Calculated properties

Ga2Al6N4SbAs3 in Cm, no. 8 by DFT (PBEsol) -> mean bond length at the Sb site for 5-fold coordination 2.727 angstrom, mean bond length at the As site for 5-fold coordination 2.621 angstrom